Q: What does HSE06 hybrid DFT give for MoZnO$_4$ (space group R$\bar{3}$)?
A: The theoretical lowest direct bandgap is 4.94 eV.
In the lab, MoZnO4 (wolframite, P2/c) shows a band gap of 3.22 eV.

Q: What does r2SCAN+U+rVV10 give for Hg3MnS2F6 (space group P-3m1)?
A: The theoretical lowest direct bandgap is 3.28 eV.